Calculated properties

r²SCAN+rVV10 run on non-crystalline Si–N (62 at.% Si and 38 at.% N, 2.332 g/cc) (remark: a learned potential made the glass; this method failed its lab check; its conductivities tend to be low) finished: Allen-Feldman thermal conductivity (600 K) = 0.997 W/(m K)
r²SCAN+rVV10 run on non-crystalline Si0.6B0.26Al0.14O1.8 (remark: a learned potential made the glass; this method failed its lab check; its conductivities tend to be low) finished: Allen-Feldman thermal conductivity at 300 K = 0.798 W/(m K), thermal diffusivity at 300 K = 0.477 mm²/s
r²SCAN+rVV10 run on non-crystalline Si–C–H (77 at.% Si, 15 at.% C and 8 at.% H, 2.190 g/cc) (remark: a learned potential made the glass) finished: pressure = -3.9 GPa
r²SCAN+rVV10 run on amorphous Zr85Ta9La6 oxide (remark: a learned potential made the glass; this method failed its lab check; its conductivities tend to be low) finished: Allen-Feldman thermal conductivity (600 K) = 1.11 W/(m K)
DFT (r2SCAN) run on a-Zr0.41Ca0.27Hf0.23Cu0.09 (remark: a learned potential made the glass; the alloy has partly unmixed) finished: density = 5.99 g/cm³
r²SCAN+rVV10 run on non-crystalline Si0.56Al0.3B0.14O1.78 (remark: a learned potential made the glass; this method failed its lab check; its conductivities tend to be low) finished: Allen-Feldman thermal conductivity at 300 K = 0.916 W/(m K), thermal diffusivity at 300 K = 0.503 mm²/s
r²SCAN+rVV10 run on non-crystalline Ge0.35Te0.15S0.5 (remark: a learned potential made the glass; its conductivities tend to be high) finished: Cahill-Pohl minimum thermal conductivity at 300 K = 0.33 W/(m K), Cahill-Pohl minimum thermal conductivity at high temperature = 0.34 W/(m K), longitudinal speed of sound = 2.67 km/s, transverse speed of sound = 1.52 km/s
r²SCAN+rVV10 run on amorphous As40Ge10Te50 (remark: a learned potential made the glass) finished: electronic dielectric constant = 16.4, static dielectric constant = 28.2
r²SCAN+rVV10 run on non-crystalline Ga0.13Se0.87 (remark: a learned potential made the glass) finished: harmonic heat capacity (500 K) = 0.315 J/(g K), harmonic heat capacity (600 K) = 0.317 J/(g K)
r²SCAN+rVV10 run on non-crystalline Si–C–H (32 at.% Si, 63 at.% C and 5 at.% H, 2.841 g/cc) (remark: a learned potential made the glass; this method failed its lab check; its conductivities tend to be low) finished: Allen-Feldman thermal conductivity at 300 K = 1.27 W/(m K), thermal diffusivity at 300 K = 0.598 mm²/s
r²SCAN+rVV10 run on non-crystalline Hf0.83Al0.17O1.915 (remark: a learned potential made the glass) finished: density = 8.75 g/cm³
hybrid DFT (HSE06) run on non-crystalline Ga–O (40 at.% Ga and 60 at.% O), Li-on-Ga substitution (Li(Ga)), average over sites (remark: this method missed its lab check; a learned potential made the glass; only 1 of 6 sites gave a value) finished: vertical level above valence band (charge -2 to -1) = 0.38 eV, vertical level below conduction band (charge -2 to -1) = 3.34 eV
r²SCAN+rVV10 run on non-crystalline Ta0.47Bi0.19Hf0.18Ti0.16O2.14 (remark: a learned potential made the glass; this method failed its lab check; its conductivities tend to be low) finished: Allen-Feldman thermal conductivity at 300 K = 0.685 W/(m K), thermal diffusivity at 300 K = 0.299 mm²/s
hybrid DFT (HSE06) run on non-crystalline Si0.91Al0.09O1.955 (remark: a learned potential made the glass) finished: calculated gap with tail states = 6.321 eV
r²SCAN+rVV10 run on non-crystalline Sb0.23Te0.39Se0.38 (remark: a learned potential made the glass) finished: density = 5.42 g/cm³
r²SCAN+rVV10 run on amorphous Si67H20N7C6 at 2.205 g/cm³ (remark: a learned potential made the glass; the alloy has partly unmixed; this method failed its lab check; its conductivities tend to be low) finished: Allen-Feldman thermal conductivity at 300 K = 0.616 W/(m K), thermal diffusivity at 300 K = 0.351 mm²/s
r²SCAN+rVV10 run on non-crystalline C–H (78 at.% C and 22 at.% H, 1.854 g/cc) (remark: a learned potential made the glass) finished: pressure = 1.0 GPa
r²SCAN+rVV10 run on non-crystalline Sn0.71Ga0.16Mg0.13O1.79 (remark: a learned potential made the glass) finished: electronic dielectric constant = 4.09, static dielectric constant = 14.7
DFT (r2SCAN) run on a-Mg0.6Ni0.21Al0.19 (remark: a learned potential made the glass) finished: harmonic heat capacity (500 K) = 0.753 J/(g K), harmonic heat capacity (600 K) = 0.761 J/(g K)
r²SCAN+rVV10 run on amorphous Si76La24 oxynitride with 48% N (remark: a learned potential made the glass; this method failed its lab check; its conductivities tend to be low) finished: Allen-Feldman thermal conductivity at 300 K = 0.770 W/(m K), thermal diffusivity at 300 K = 0.400 mm²/s
r²SCAN+rVV10 run on non-crystalline Si0.51Sr0.34Al0.15O1.585 (remark: a learned potential made the glass) finished: harmonic heat capacity (100 K) = 0.250 J/(g K), harmonic heat capacity (150 K) = 0.363 J/(g K), harmonic heat capacity (200 K) = 0.453 J/(g K), harmonic heat capacity (250 K) = 0.526 J/(g K), harmonic heat capacity (300 K) = 0.585 J/(g K), harmonic heat capacity (400 K) = 0.671 J/(g K)
DFT (r2SCAN) run on non-crystalline SiMgOxNy (Si:Mg = 80:20, O:N = 20:80) (remark: a learned potential made the glass) finished: static dielectric constant = 9.041
DFT (r2SCAN) run on amorphous C51H49 at 2.168 g/cm³ (remark: a learned potential made the glass) finished: static dielectric constant = 4.747
r²SCAN+rVV10 run on non-crystalline Ta0.38Si0.3Zr0.22Y0.1O2.14 (remark: a learned potential made the glass) finished: density = 5.50 g/cm³